[HSE] monoclinic HfO2 (space group P21/c), La on Hf's site next to Lu on Hf's site (remark: the host may rearrange around La_Hf–Lu_Hf(0)): pair binding energy for (La_Hf–Lu_Hf) (q = 0) formed from La_Hf (q = 0) + Lu_Hf (q = 0) (positive means attraction) = 0.96 eV